According to r²SCAN+rVV10 with HSE06 band edges, an In_Ba center in Ba3In2P4 in #15 (4e (0, 0.1, 0.25), under optimal growth conditions for forming this defect) (remark: further charges may be stable) has a defect formation energy at the valence band maximum (q = +1) of 0.51 eV, a defect formation energy at the valence band maximum (q = 0) of 1.23 eV and a defect formation energy at the valence band maximum (q = -1) of 2.04 eV. At the DFT (r2SCAN) level, a (112)-oriented surface of SrCu2Sb2 in #129 (terminated by CuSb over Sr2Cu2Sb2) shows an outward displacement of the outermost Cu atoms relative to the slab centre of -0.39 Å and an outward displacement of the outermost Sb atoms relative to the slab centre of 0.01 Å. At the DFT (r2SCAN) level, a (01-12)-oriented surface of Ca2YSbO6 in #148 (terminated by O over O and YSb, from the bulk band edges) shows an electron affinity (EA) of 1.22 eV. At the hybrid DFT (HSE06) level, a substitutionally disordered alloy of Sr0.75Ca2.25SiO in #62 shows a theoretical band gap of 0.57 eV.